At the ωB97M-V//ωB97X-D3(BJ) level, gaseous PCl2(NEt2) (name: dichloro(diethylamino)phosphine) shows a proportion of N 2p character in the vertically ionised molecular orbital of 62 %, a proportion of Cl 3p character in the vertically ionised molecular orbital of 13 %, a proportion of C 2p character in the vertically ionised molecular orbital of 12 %, a proportion of H 1s character in the vertically ionised molecular orbital of 7 % and a root-mean-square orbital radius r_rms of the electron removed by vertical ionization of 1.8 Å.
According to ωB97M-V//ωB97X-D3(BJ), gaseous SiCl3(NiPr2) (name: trichloro(diisopropylamino)silane) has a proportion of N 2p character in the vertically ionised molecular orbital of 67 %, a proportion of C 2p character in the vertically ionised molecular orbital of 16 %, a proportion of Cl 3p character in the vertically ionised molecular orbital of 7 % and a root-mean-square orbital radius r_rms of the electron removed by vertical ionization of 1.8 Å.
According to ωB97M-V//ωB97X-D3(BJ), gaseous SnF2(NH2)2 (name: diamidodifluorotin) has a proportion of N 2p character in the vertically ionised molecular orbital of 89 %, a proportion of F 2p character in the vertically ionised molecular orbital of 5 % and a root-mean-square orbital radius r_rms of the electron removed by vertical ionization of 1.6 Å.
At the ωB97M-V//ωB97X-D3(BJ) level, gaseous GaCl(NMe2) (name: chloro(dimethylamido)gallium) shows a proportion of N 2p character in the vertically ionised molecular orbital of 70 %, a proportion of H 1s character in the vertically ionised molecular orbital of 17 %, a proportion of Ga 4p character in the vertically ionised molecular orbital of 5 % and a root-mean-square orbital radius r_rms of the electron removed by vertical ionization of 1.5 Å.
At the ωB97M-V//ωB97X-D3(BJ) level, gaseous InCl(NMe2)2 (name: chlorobis(dimethylamido)indium) shows a proportion of N 2p character in the vertically ionised molecular orbital of 76 %, a proportion of H 1s character in the vertically ionised molecular orbital of 18 % and a root-mean-square orbital radius r_rms of the electron removed by vertical ionization of 2.1 Å.
According to ωB97M-V//ωB97X-D3(BJ), gaseous SnF(NH2) (name: amidofluorotin) has a proportion of N 2p character in the vertically ionised molecular orbital of 89 %, a proportion of Sn 5p character in the vertically ionised molecular orbital of 8 % and a root-mean-square orbital radius r_rms of the electron removed by vertical ionization of 1.2 Å.
According to ωB97M-V//ωB97X-D3(BJ), gaseous Co(tBu-dad) (name: (1,4-di-tert-butyl-1,4-diazabutadiene)cobalt) (remark: a ground state's spin is unsure; spin-contaminated) has a proportion of N 2p character in the vertically ionised molecular orbital of 50 %, a proportion of C 2p character in the vertically ionised molecular orbital of 42 %, a fraction of the orbital vacated by vertical ionization not spanned by the occupied free-atom shells of 6 % and a root-mean-square orbital radius r_rms of the electron removed by vertical ionization of 1.9 Å.
At the ωB97M-V//ωB97X-D3(BJ) level, gaseous SnMe3(NCO) (name: (isocyanato)trimethyltin) shows a proportion of N 2p character in the vertically ionised molecular orbital of 37 %, a proportion of C 2p character in the vertically ionised molecular orbital of 32 %, a proportion of O 2p character in the vertically ionised molecular orbital of 22 %, a proportion of Sn 5p character in the vertically ionised molecular orbital of 4 % and a root-mean-square orbital radius r_rms of the electron removed by vertical ionization of 2.3 Å.